DFT results

rutile CrO<sub>2</sub> (P4<sub>2</sub>/mnm) by DFT-PBEsol => DOS within ~0.4 eV of E<sub>F</sub> 0.345 states/eV per atom, spin polarisation in the vicinity of the Fermi level 97.53 %, maximum local spin moment 2.064 μ_B
MoB4 (Immm), Cd substituting for B, 1 in 20 by DFT-PBEsol => DOS within ~0.4 eV of E<sub>F</sub> 0.155 states/eV per atom
MoSeTaTe<sub>3</sub>, sheet by DFT (r2SCAN) (remark: doubtful) => DOS within ~0.4 eV of E<sub>F</sub> 0.513 states/eV per atom
dhcp Al (P6<sub>3</sub>/mmc), ε<sub>biaxial</sub> = +2%, strain plane (0001) by PBE+D3(BJ) => DOS within ~0.4 eV of E<sub>F</sub> 0.412 states/eV per atom
FeMnNi<sub>6</sub> (Fm-3m), Pd substitutional on Ni, 1 in every 24 substituted by DFT-PBEsol => DOS within ~0.4 eV of E<sub>F</sub> 0.856 states/eV per atom, spin polarisation in the vicinity of the Fermi level -23.54 %, total spin magnetic moment of the cell 39.22 μ_B, maximum local spin moment 3.120 μ_B
S<sub>3</sub>Se<sub>3</sub>Sn<sub>2</sub>Ta, neutral Se vacancy (site 1 of 3) in a sheet, calculated in a cell of 27 atoms by DFT (r2SCAN) => DOS within ~0.4 eV of E<sub>F</sub> 0.213 states/eV per atom
Cl<sub>3</sub>Zr (P6<sub>3</sub>/mcm), neutral Zr vacancy, calculated in a cell of 24 atoms by PBE+D3(BJ) (remark: doubtful: the average over energy may be far from the value at the Fermi level itself, and can even change the other way) => DOS within ~0.4 eV of E<sub>F</sub> 0.017 states/eV per atom
GeSiW (I4mm), vanadium substitutional on W, doped with 20% vanadium by rev-vdW-DF2 => DOS within ~0.4 eV of E<sub>F</sub> 0.258 states/eV per atom